Simulation summary

Within DFT (r2SCAN), Cs3Eu(AsO4)2 (space group P21/m) is found to have a mean atoms-in-molecules (AIM) basin volume for Cs of 34.2 Å^3, a mean atoms-in-molecules (AIM) basin volume for Eu of 15.4 Å^3, a mean atoms-in-molecules (AIM) basin volume for As of 7.6 Å^3 and a mean atoms-in-molecules (AIM) basin volume for O of 17.4 Å^3.
Within r2SCAN+rVV10, C15H8O4 (space group P-1) is found to have a ΔE<sub>f</sub> of -0.2 eV/atom.
Ta3Ru2Pt (space group Pmma) was studied in DFT (r2SCAN), where its 5d-projected local density of states at the Fermi level per eV per tantalum atom equals 0.85, its 4d-projected local density of states at the Fermi level per eV per ruthenium atom equals 0.56 and its 5d-projected local density of states at the Fermi level per eV per platinum atom equals 0.26.
Within DFT (r2SCAN), Zn2Sn3O8 (space group P63mc) is found to have a number of 3d electrons per zinc atom in filled states of 10, a zinc 3d band centre (filled states only, valence band top at zero) of -4.06 eV, a number of 5s electrons per tin atom in filled states of 0.7, a tin 5s band centre (filled states only, valence band top at zero) of -6.37 eV, a number of 5p electrons per tin atom in filled states of 0.9 and a tin 5p band centre (filled states only, valence band top at zero) of -3.75 eV.
CsNa2Cu2Cl6 (space group P-1) was studied in hybrid DFT (HSE06), where its maximum absolute local magnetic moment on Cu (atomic-sphere integration) equals 0.37 μB.
Within DFT (r2SCAN), Zr<sub>5</sub>Ir<sub>3</sub> (space group P6<sub>3</sub>/mcm) is found to have a plasma frequency ω<sub>p</sub> of 2.66 eV, an RMS Fermi velocity of 2.52 ×10⁵ m/s, a resistivity–mean free path product (ρλ) of 19.6 ×10⁻¹⁶ Ω m², a min. plasma freq. of 1.99 eV, a Drude plasma energy (maximum over directions) of 3.66 eV and a ρλ product along the best axis of 11.6 ×10⁻¹⁶ Ω m².
ErTmW<sub>2</sub>N<sub>6</sub> (space group C2/c) was studied in DFT (r2SCAN) (remark: 4f levels left out), where its energy above the hull (EAH) equals 0.0 meV per atom, its mass density equals 8.84 g cm⁻³ and its ΔE<sub>f</sub> with SOC equals -1.221 eV/atom.
Sc<sub>4</sub>FeIn (space group C2/c) was studied in DFT (r2SCAN), where its mean Bader charge on scandium atoms equals 1.21 e, its mean Bader charge on iron atoms equals -2.43 e and its mean Bader charge on indium atoms equals -2.40 e.
Within r2SCAN+rVV10, Ir(SO4)2 (space group C2/m) is found to have an electron mass 28° off the c-axis of 6.9 mₑ, an electron effective mass along an axis tilted 11 degrees from [101] of 10 mₑ and an electron effective mass along b of 19 mₑ.
KPuO(PO4) (space group C2/c) was studied in r2SCAN+U, where its Pu local moment equals 3.46 μB.
Zr<sub>3</sub>TaCo<sub>8</sub> (space group R3m) was studied in DFT (r2SCAN), where its magnetization M equals 0.8 μB/atom.
Within r2SCAN+rVV10, Y<sub>4</sub>BiSbSe<sub>2</sub> (space group P2/m) is found to have an imaginary part of the interband dielectric function at 3 eV of 10 and an imaginary part of the interband dielectric function at 5 eV of 9.3.
Within r2SCAN+rVV10, TiSbSe3 (space group Pnma) is found to have a volume per atom of 24 Å^3/atom.
CaMnO(AsO<sub>4</sub>) (space group P2<sub>1</sub>2<sub>1</sub>2<sub>1</sub>) was studied in r2SCAN+U, where its volume per atom equals 12 Å^3/atom.
Sr<sub>4</sub>Nb<sub>3</sub>O<sub>10</sub>(PO<sub>4</sub>) (space group P1) was studied in DFT (r2SCAN), where its mass density equals 4.88 g cm⁻³.
Within r2SCAN+rVV10, C6H12F6N2OSi (space group P21) is found to have a minimum hydrogen–oxygen bond distance d<sub>min</sub> of 0.97 angstrom, a minimum nitrogen–hydrogen bond distance d<sub>min</sub> of 1.03 angstrom, a minimum hydrogen–carbon bond distance d<sub>min</sub> of 1.08 angstrom, a C–C nearest-neighbor distance of 1.38 angstrom, a minimum silicon–fluorine bond distance d<sub>min</sub> of 1.68 angstrom and a minimum hydrogen–fluorine bond distance d<sub>min</sub> of 1.70 angstrom.
Within DFT (r2SCAN), SrZnSn (space group P63/mmc) is found to have a volume per atom of 28 Å^3/atom.
Cu2HgSnTe2S2 (space group C2) was studied in r2SCAN+rVV10, where its bulk modulus B equals 61 GPa.
Within DFT (r2SCAN), quaternary Heusler MnFeCoGa (space group F-43m) is found to have an imaginary part of the interband dielectric function at 3 eV of 20 and an imaginary part of the interband dielectric function at 5 eV of 7.9.
RbBe<sub>2</sub>B<sub>2</sub>O<sub>4</sub>(BO<sub>3</sub>) (space group Pmn2<sub>1</sub>) was studied in DFT (r2SCAN), where its mean Bader charge on rubidium atoms equals 0.89 e, its mean Bader charge on beryllium atoms equals 1.77 e, its mean Bader charge on boron atoms equals 2.43 e and its mean Bader charge on oxygen atoms equals -1.67 e.
Within DFT (r2SCAN), Sc7Al3 (space group Immm) is found to have a 3d-projected local density of states at the Fermi level per eV per scandium atom of 1.00 and a 3p-projected local density of states at the Fermi level per eV per aluminum atom of 0.20.
Hf<sub>2</sub>AlSn<sub>3</sub> (space group Amm2) was studied in DFT (r2SCAN), where its reflectance at 450 nm equals 54 %, its reflectance at 550 nm equals 52 %, its reflectance at 633 nm equals 53 % and its reflectance at 650 nm equals 53 %.
Within r2SCAN+rVV10, SrLa<sub>4</sub>Te<sub>5</sub> (space group C2/m) is found to have a volume-specific absorption cross-section σ<sub>abs</sub>/V of a small sphere in H₂O (400–700 nm) of 15 μm²/μm³ and a volume-specific absorption cross-section σ<sub>abs</sub>/V of a small sphere in H₂O (700–1350 nm) of 24 μm²/μm³.
Within r2SCAN+U shifted to the HSE06 gap, Co<sub>3</sub>OF<sub>5</sub> (space group Amm2) is found to have a real part of the refractive index for E ∥ a at 589 nm of 1.78, a refractive index n<sub>b</sub> at 589 nm of 1.63 and a RI at 589 nm (along c) of 2.26.